Computed values

| formula | space group | method | result |
|---|---|---|---|
| Ca₂Cs₂NpS₆ | C2/m, no. 12 | r2SCAN+rVV10 | first-neighbor distance r(Np–S) 2.56 Å; first-neighbor distance r(Ca–S) 2.82 Å; first-neighbor distance r(Cs–S) 3.45 Å |
| MnPt₂Te₆ | C2/m, no. 12 | r2SCAN+rVV10 | Mn-site Vzz 1.02 ×10²¹ V/m²; EFG asymmetry parameter η at the Mn site 0.47; magnitude of CQ(Mn) 8.17 MHz; highest Mn NQR frequency 2.36 MHz |
| Au₈Hf | I4/mmm, no. 139 | DFT (r2SCAN) | mean atomic volume 17.9 A^3/atom |
| C16H16N6 | P21/c | r2SCAN+rVV10 | b-axis hole mass mh,b 1.4 m₀ |
| Sr3In4Ge2 | C2/m | DFT (r2SCAN) | unscreened Drude plasma energy 1.80 eV; lowest unscreened intraband plasma energy over electric-field directions 1.15 eV; lowest plasmon frequency 11.54 eV; absorptance averaged over the solar spectrum in the opaque limit 47 %; daylight transmittance of a 10 nm film 15 %; bandwidth of hyperbolic dispersion 0.00 eV |
| Co₂Ni₅Pd₂ | C2/m, no. 12 | DFT (r2SCAN) | unscreened plasma frequency 5.71 eV; vF,rms 4.24 ×10⁵ m/s; ρλ 8.55 ×10⁻¹⁶ Ω m²; ħω_p,min 5.44 eV; maximum plasma frequency 6.11 eV; ρλ product along the best axis 7.62 ×10⁻¹⁶ Ω m² |
| O₇OsSm₃ | Cmcm, no. 63 | DFT (r2SCAN) | total mag. moment w/o 4f contribution 0.00 μB per formula unit |
| Co₄CuNiS₈ | F-43m, no. 216 | DFT (r2SCAN) | formation enthalpy -0.53 eV/atom |
| AgIn₂SbTe₂ | Cmc2₁, no. 36 | r2SCAN+rVV10 | Bader volume averaged over Ag sites 26.5 Å3; Bader volume averaged over In sites 26.6 Å3; Bader volume averaged over Sb sites 38.2 Å3; Bader volume averaged over Te sites 43.6 Å3 |
| Rh₂Y₃ | R-3, no. 148 | DFT (r2SCAN) | D(EF) 0.60 per eV per atom |
| Ba12SrAu7 | R-3 | DFT (r2SCAN) | D(EF) 0.75 per eV per atom |
| Ba₂SSi | Cmcm, no. 63 | r2SCAN+rVV10 | Bader volume averaged over Ba sites 29.7 Å3; Bader volume averaged over Si sites 33.7 Å3; Bader volume averaged over S sites 37.1 Å3 |
| CsTl2ScCl6 | R-3 | hybrid DFT (HSE06) | theoretical minimum vertical gap between the valence and conduction bands 4.96 eV; theoretical band gap with SOC 4.74 eV; theoretical minimum direct band gap with spin-orbit coupling 4.74 eV |
| CeAuSb2 | P4/nmm | r2SCAN+rVV10 | unscreened plasma frequency 3.70 eV; vF,rms 5.30 ×10⁵ m/s; ρλ 22.3 ×10⁻¹⁶ Ω m²; ħω_p,min 1.53 eV; maximum plasma frequency 4.40 eV; ρλ product along the best axis 16.4 ×10⁻¹⁶ Ω m² |
| Br₆InNa₂Tl₃ | C2/m, no. 12 | r2SCAN+rVV10 | first-neighbor distance r(Na–Br) 2.93 Å; first-neighbor distance r(Tl–Br) 3.17 Å; first-neighbor distance r(In–Br) 3.19 Å |
| NiS₃U | Pnma, no. 62 | DFT (r2SCAN) | Bader volume averaged over Ni sites 10.9 Å3; Bader volume averaged over U sites 18.4 Å3; Bader volume averaged over S sites 21.3 Å3 |
| Cs2Sb3O(PO4)3 | P-1 | DFT (r2SCAN) | energy above the hull (EAH) 0.0 meV atom⁻¹; atomization energy per atom 4.79 eV/atom; theoretical density 4.21 g/cm³; DFT+SOC formation energy -2.110 eV/atom |
| Cd₃Na₂O₁₄P₄ | P-1, no. 2 | DFT (r2SCAN) | Bader volume averaged over Na sites 8.8 Å3; Bader volume averaged over Cd sites 14.4 Å3; Bader volume averaged over P sites 2.8 Å3; Bader volume averaged over O sites 15.0 Å3 |
| Mg3WO6 | Pa-3 | DFT (r2SCAN) | mean atomic volume 11.8 A^3/atom |
| F₁₀PaRb₄ | C2/m, no. 12 | r2SCAN shifted to the HSE06 gap | absorption threshold for vertical transitions at α = 1 μm⁻¹ 4.58 eV; theoretical energy difference ΔE (absorption onset minus band gap) 0.67 eV; absorption threshold for vertical transitions at α = 10 μm⁻¹ 5.08 eV; absorption coefficient at 589 nm from direct transitions 0.00 per μm; photovoltaic efficiency limit of a 0.5 μm film from direct optical transitions 0.0 % |
| TlAgSnF6 | P312 | DFT (r2SCAN) | shear elastic modulus 4.9 GPa; Young's modulus 13.9 GPa; Poisson ratio 0.41; theoretical density 5.24 g/cm³; B 18.7 GPa; universal anisotropy index A^U 7.4 |
| K₂NiSe₂ | Immm, no. 71 | r2SCAN+rVV10 | splitting of the top two valence bands 0.49 eV |
| AgPtY | P-1, no. 2 | DFT (r2SCAN) | unscreened Drude plasma energy 3.71 eV; lowest unscreened intraband plasma energy over electric-field directions 3.35 eV; lowest plasmon frequency 10.89 eV; plasmonic FOM (−Re ε/Im ε) at 633 nm 0.01; absorptance averaged over the solar spectrum in the opaque limit 46 %; daylight transmittance of a 10 nm film 36 % |
| BaBr₅Pd | C2/c, no. 15 | r2SCAN+rVV10 | occupation n_5p per Ba atom 6.0; centre of gravity of the occupied Ba 5p states with respect to the Fermi energy -12.58 eV; occupation n_4d per Pd atom 8.7; centre of gravity of the occupied Pd 4d states with respect to the Fermi energy -3.25 eV; occupation n_4p per Br atom 5.4; centre of gravity of the occupied Br 4p states with respect to the Fermi energy -2.46 eV |
| MnPaSe₄Tl | P2₁/m, no. 11 | r2SCAN+rVV10 | Tl-site Vzz -8.82 ×10²¹ V/m²; EFG asymmetry parameter η at the Tl site 0.03; Mn-site Vzz -3.36 ×10²¹ V/m²; EFG asymmetry parameter η at the Mn site 0.17; magnitude of CQ(Mn) 26.8 MHz; highest Mn NQR frequency 7.99 MHz |
| Ga₂MoTi₅ | P-4m2, no. 115 | DFT (r2SCAN) | first-neighbor distance r(Ti–Mo) 2.50 Å; NN Ti–Ti separation 2.52 Å; first-neighbor distance r(Ti–Ga) 2.76 Å |
| F₅Fr₄Tl | I4, no. 79 | hybrid DFT (HSE06) | theoretical minimum vertical gap between the valence and conduction bands 5.82 eV; theoretical band gap with SOC 5.49 eV; theoretical minimum direct band gap with spin-orbit coupling 5.56 eV |
| ScIrPtZn | F-43m | DFT (r2SCAN) | occupation n_3d per Sc atom 2.0; centre of gravity of the occupied Sc 3d states with respect to the Fermi energy -3.29 eV; occupation n_5d per Ir atom 8.3; centre of gravity of the occupied Ir 5d states with respect to the Fermi energy -2.85 eV; occupation n_5d per Pt atom 9.1; centre of gravity of the occupied Pt 5d states with respect to the Fermi energy -4.02 eV |
| Ag₂Br₅Sb | Cm, no. 8 | r2SCAN+rVV10 | Bader volume averaged over Ag sites 23.4 Å3; Bader volume averaged over Sb sites 26.3 Å3; Bader volume averaged over Br sites 35.4 Å3 |
| GaNi₄Y | Cmmm, no. 65 | DFT (r2SCAN) | elastic modulus c44 54.9 GPa; elastic modulus c55 91.1 GPa; elastic modulus c66 60.8 GPa |
| L12 In₃Yb | - | DFT (r2SCAN) | CIE 1976 lightness 92; CIELAB red-green coordinate a* 0.00; yellowness (b*) 1; C* value in CIELAB color space 1 |
| Tl3Ce2NdS6 | C2/m | r2SCAN+rVV10 shifted to the HSE06 gap | refractive index n (λ → ∞) 2.35; ε∞ 5.52; refractive index at 589 nm 2.45; zero-frequency electronic birefringence Δn(0) 0.002; double refraction for 589 nm light 0.004; absorption threshold for vertical transitions at α = 1 μm⁻¹ 2.80 eV |